We ran HSE12 on a neutral carbon interstitial defect in NbIrCo4 intermetallic [F-43m, no. 216] (24-atom simulation cell) (remark: doubtful: the run may have ended in a false, metastable or unconverged electronic or spin state) and found that its N(E) within ~0.4 eV of E_F is 0.155 states/eV per atom, its spin polarization near the Fermi level is 15.97 %, its total spin moment m_s of the cell is 31.99 μB and its largest on-site spin moment is 2.265 μB.
When a neutral polonium antisite on the copper site in Ra2CuPoO6 [Fm-3m, no. 225] (40-atom simulation cell) is calculated with mBEEF, the N(E) within ~0.4 eV of E_F is 0.157 states/eV per atom.
We ran WC on Fe substituting for Co (site 5 of 5) in Ru2Rh3Co5 [P3m1] (20% Fe) and found that its N(E) within ~0.4 eV of E_F is 1.242 states/eV per atom, its spin polarization near the Fermi level is -8.43 %, its total spin moment m_s of the cell is 9.292 μB and its largest on-site spin moment is 2.312 μB.
When WAl5 intermetallic [P6_322, no. 182] is calculated with r²SCAN+SOC, the N(E) within ~0.4 eV of E_F is 0.177 states/eV per atom.
When a neutral Hf vacancy (site 2 of 3) in Hf3Zr2N5 [Cm] (30-atom cell) is calculated with r²SCAN-L, the N(E) within ~0.4 eV of E_F is 0.305 states/eV per atom.
When ordered Ta0.2Nb0.8N [Cm, no. 8] is calculated with AM05, the N(E) within ~0.4 eV of E_F is 0.148 states/eV per atom.
When Ca6Pd5 intermetallic [C2/m, no. 12] is calculated with r²SCAN+SOC, the N(E) within ~0.4 eV of E_F is 0.363 states/eV per atom.
We ran GGA-PBEsol on TaNbCN [P3m1] and found that its N(E) within ~0.4 eV of E_F is 0.505 states/eV per atom.
When a neutral lanthanum self-interstitial in La2Ni4P3 (lanthanum nickel phosphide) [I-4m2, no. 119] (36-atom simulation cell) is calculated with GGA-PBEsol, the N(E) within ~0.4 eV of E_F is 0.396 states/eV per atom.
When A15 Mo3Ge is calculated with rev-vdW-DF2, the N(E) within ~0.4 eV of E_F is 0.514 states/eV per atom.
We ran GGA-PBEsol on a neutral Sc-on-Y antisite in YSc2N3 [P-3m1] (24-atom cell) and found that its N(E) within ~0.4 eV of E_F is 0.042 states/eV per atom.
We ran DFT-LDA on Ge substituting for Si in FeSi [Pm-3m] (1 in 16) and found that its N(E) within ~0.4 eV of E_F is 0.508 states/eV per atom.